When N on O's site near the interface of amorphous Al2O3 on amorphous InGaZn4O7 (2.2 Å into the amorphous InGaZn4O7 from interface 1) is calculated with DFT-r2SCAN (remark: one site in one model; shallow levels aren't counted; includes a wider rearrangement of the stack; a more oxidized form may be more stable), the stable defect charge at EF − EV = 0, with EV that of a-InGaZn4O7 is 5 e and the defect charge state with the Fermi level at the conduction band edge of amorphous InGaZn4O7 is -1 e.